CuRh (P-6m2)
functional: r2SCAN
magnetic moment: 0.24 μB per atom

W₃Ni (Fm-3m)
functional: PBE
remark: without LO-TO splitting
maximum zone-center phonon frequency (no LO-TO splitting): 187 cm^-1

dhcp gold
functional: RPBE
Fermi-surface average of v_F: 13.40 10⁵ m/s

spinel germanium(IV) nitride
functional: WC
remark: doubtful: it includes the strain energy of another functional's geometry
energy relative to the P63/m phase: 55.21 meV atom⁻¹

CuCoC₂ (Amm2)
functional: LDA
remark: doubtful: it includes the strain energy of another functional's geometry
E_f: 0.79 eV atom⁻¹

NiPdCo₂ (P-6m2)
functional: MACE-MPA-0 (machine-learned potential)
mean atomic volume: 12.3 Å³/atom

Al3NP2 (P3m1)
functional: r2SCAN
G_Hill: 55.25 GPa
Young's modulus E in the Hill approximation: 141.6 GPa
elastic stiffness c11: 176.8 GPa
elastic stiffness c12: 69.65 GPa
elastic stiffness c13: 58.40 GPa

β-Si3N4 (P63/m), +2% biaxial strain in the (10-10) plane, other dimensions held
functional: PBE
average electron effective mass: 0.50 m_0
experiment: Si3N4 (amorphous): electron mass 0.5 m_e (film, approximate value)

ZnGeO3 (Ibam)
functional: MACE-MPA-0 (machine-learned potential)
E_f: -1.70 eV atom⁻¹

In₂Sc₃Y₂N₇ (R3m), +1% biaxial strain in the (0001) plane
functional: PBEsol
ε_⊥ (normal to the (0001) plane): -0.549 %

SbB₂N₃ (P6₃/mmc)
functional: rev-vdW-DF2
N(E) within ~0.4 eV of E_F: 0.425 states/eV per atom

Ge4SSe2Te (Pm), -0.75% uniaxial strain along [010]
functional: LDA
remark: doubtful: the k-points may have missed a band edge, or a crossing of bands
average electron effective mass: 0.25 m_0